Calculations on Bi₂SbZr₃ (No. 63) (-1.5% uniaxial deformation along [010]) with r²SCAN yield a DOS within ~0.4 eV of EF of 0.574 states/eV per atom, an E(ε) − E(0) of 2.911 meV per atom and an applied uniaxial stress (σ > 0 for tension) of -2.652 GPa. With N12, we obtain for Al₃InLa₄Zn₄ (No. 6) a DOS within ~0.4 eV of EF of 0.684 states/eV per atom. Calculations on O₄TiZr (No. 109) (at 6 GPa) with LDA+U yield an electron band mass of 1.01 m_0. Calculations on Na2TaBiO6 (R3) with SOGGA yield a computed minimum direct band gap of 1.685 eV. Calculations on mitrofanovite Pt₃Te₄ with r²SCAN yield a DOS within ~0.2 eV of EF of 0.313 states/eV per atom. Calculations on CdHg₅SSe₅ (No. 156) with GGA-PBEsol yield a ρ_calc of 7.537 g/cc, a mean nearest-neighbour (NN) spacing of 2.630 Å, an a of 4.308 Å, a c of 21.14 Å and an average distance from the Hg site to its 4 nearest neighbors of 2.650 Å. Calculations on KScS2 (C2) (on the lattice of KAlS2) with HSE yield an electron band mass of 1.87 m_0. With WC, we obtain for In3Ga2AsSb4 (R3m) (+1% biaxial strain in the (0001) plane) a DOS within ~0.2 eV of EF of 0.051 states/eV per atom, an E(ε) − E(0) of 1.830 meV per atom and a mean in-plane stress (negative in compression) of 0.922 GPa. Calculations on In2BiSe (Imma) with GGA-PBEsol yield a transverse acoustic velocity vT in polycrystalline form of 1.460 km/s and a Debye characteristic temperature from elastic data of 162.7 K. Calculations on AlNbO₄ (No. 18) (ε_biax = +0.5% in the (100) plane) with GW (G0W0 from r2SCAN) yield a computed Eg of 3.8 eV. Calculations on RbKNaAs (P63mc) (on the lattice of RbKNaSb) with GGA-PBEsol yield a computed Eg of 0.0 eV. With GGA-PBEsol, we obtain for wurtzite InAs (P63mc) (+0.8% biaxial strain in the (10-10) plane) an E(ε) − E(0) of 0.895 meV per atom and a mean in-plane stress (negative in compression) of 0.809 GPa. Calculations on Mg4Hg2S5Se (P3m1) with r²SCAN yield an electron band mass of 0.16 m_0. Calculations on wurtzite BeO (-3.6% uniaxial deformation along [11̄00]) with Tersoff (force field) yield an E(ε) − E(0) of 13.43 meV per atom and an applied uniaxial stress (σ > 0 for tension) of -16.10 GPa. Calculations on Al₂CoNi (No. 139) with EAM (force field) yield a Hill shear modulus of 27.40 GPa, an isotropic Young's modulus in the Voigt–Reuss–Hill (VRH) scheme of 76.25 GPa, an elastic modulus C11 of 187.0 GPa, an elastic modulus C12 of 50.66 GPa, an elastic modulus C13 of 113.8 GPa and an elastic modulus C33 of 123.5 GPa. With LDA, we obtain for MgN₂Zr (No. 141) an incompressibility of 209 GPa.